Simulation summary

PtTa (P4/nmm), ε_biax = +3% in the (100) plane, all other strains zero by HSE06 hybrid DFT => minimum optical phonon frequency ω_min at the Γ point (imaginary modes negative) 100.2 cm⁻¹
Ba₂FN (R3̄m), P = 4 GPa by r2SCAN meta-GGA => minimum optical phonon frequency ω_min at the Γ point (imaginary modes negative) 69.84 cm⁻¹